First-principles data

We ran r2SCAN+SOC on AuZr3Hf3Sb2(10-10) surface (No. 189) (13.3 Å film) and found that its density of states within about 0.2 eV of the Fermi level is 0.948 states/eV per atom.

When Mo2NbTi (No. 225) is calculated with DFT (r2SCAN), the formation energy is -0.08 eV/atom.

We ran DFT-LDA on Ag5Al (Cmmm) and found that its volume is 15.8 Å³/atom.

When SnTiHf (No. 194) is calculated with TM, the density of states within about 0.4 eV of the Fermi level is 0.812 states/eV per atom.

When MnBaP2Se8(10-10) surface (No. 147) (5.3 Å film) is calculated with PBEsol+SOC, the computed band gap is 0.00 eV.

When the Nb_U defect in CoUBa2O6 (No. 225) (1 in 4) is calculated with PBEsol+SOC (remark: doubtful), the density of states within about 0.4 eV of the Fermi level is 0.497 states/eV per atom, the net spin moment of the cell is 5.106 μB, the largest spin moment on one atom is 2.418 μB and the largest orbital moment on one atom, in size is 0.289 μB.

When B4PAsBiSb (No. 6) is calculated with mBEEF, the hole mass (harmonic mean over directions) is 0.221 m_e.

When the neutral Sn_Nb defect in SnFeNbLi (No. 216) (32-atom cell) is calculated with DFT (r2SCAN) (remark: doubtful), the net spin moment of the cell is 1 μB and the largest spin moment on one atom is 1.290 μB.

When CdCa2I6 (No. 12) is calculated with PET-MAD-S 1.6+D3(BJ) (machine-learned potential), the bulk modulus is 14 GPa.

We ran DFT (r2SCAN) on the neutral Va_Cd defect in defect chalcopyrite Al2CdS4 (35-atom cell) and found that its net spin moment of the cell is 2 μB and its largest spin moment on one atom is 0.258 μB.

When Cs2TeCl4Br2(100) surface (No. 139) (11.3 Å film) is calculated with DFT (r2SCAN), the electron affinity is 3.86 eV.

When Co3W(100) surface (No. 59) (6.1 Å film) is calculated with DFT (r2SCAN), the mean distance to the nearest neighbour is 2.464 Å, the distance between the film's outermost nuclei is 4.074 Å and the shortest distance between two atoms is 2.435 Å.